Computed values

| formula | case | functional | remark | O 1s XPS binding energy referred to the vacuum level of the surface before adsorption and calibrated to a single measured peak [eV] | O 1s relative binding energy (substrate line set to zero) [eV] | O 1s initial-state shift vs. the substrate line [eV] | ΔBE_final(O 1s) vs. substrate peak [eV] |
|---|---|---|---|---|---|---|---|
| dried amorphous SiO2, with strained, exposed Si and 1.4 free OH per nm² | O atom (in C4H10O3P; bonded to P, and to Si of the surface) of reacted BuPO3H2 (split into C4H10O3P (on Si) and H (on O)), coverage 0.69 per nm² | r2SCAN ΔSCF on r2SCAN+rVV10 geometries | its lab check passed, but had no case like this; one small patch, and a learned potential made the glass; the surface is metastable, as it has a lower form; other products may be lower | 538.87 | 0.70 | 0.75 | -0.05 |